When CuAgCdSiSe$_2$Te$_2$ [P1, triclinic] is calculated with LDA, the formation energy referenced to the C2 phases of Cu$_2$CdSiSe$_2$Te$_2$ and Ag$_2$CdSiSe$_2$Te$_2$ is -0.365 meV/atom.